Computed values

We ran DFT (r2SCAN) on Ga$_3$Mg$_9$Ba (C2/m) and found that its average net Bader charge per Ba atom is 0.95 e, its average net Bader charge per Mg atom is 0.97 e and its average net Bader charge per Ga atom is -2.92 e.

When Mn4Pd7Au (P-1) is calculated with DFT (r2SCAN), the average net Bader charge per Mn atom is 0.83 e, the average net Bader charge per Pd atom is -0.42 e and the average net Bader charge per Au atom is -0.36 e.

We ran r2SCAN+U on UNa$_2$O$_3$ (C2/m) and found that its average net Bader charge per Na atom is 0.87 e, its average net Bader charge per U atom is 2.45 e and its average net Bader charge per O atom is -1.40 e.

When Pd$_{12}$TaMg$_3$ (P4/mmm) is calculated with DFT (r2SCAN), the average net Bader charge per Mg atom is 1.61 e, the average net Bader charge per Ta atom is 1.65 e and the average net Bader charge per Pd atom is -0.54 e.

We ran DFT (r2SCAN) on Sc4Pt2Ag (R-3m) and found that its average net Bader charge per Sc atom is 1.57 e, its average net Bader charge per Pt atom is -2.64 e and its average net Bader charge per Ag atom is -1.01 e.

We ran DFT (r2SCAN) on Nb5Sb (Cmmm) and found that its average net Bader charge per Nb atom is 0.21 e and its average net Bader charge per Sb atom is -1.06 e.

We ran DFT (r2SCAN) on Pt2SnSb (Pmma) and found that its average net Bader charge per Pt atom is -0.81 e, its average net Bader charge per Sn atom is 0.91 e and its average net Bader charge per Sb atom is 0.71 e.

We ran DFT (r2SCAN) on SrCa2Sn4 (C2/c) and found that its average net Bader charge per Sr atom is 1.37 e, its average net Bader charge per Ca atom is 1.33 e and its average net Bader charge per Sn atom is -1.01 e.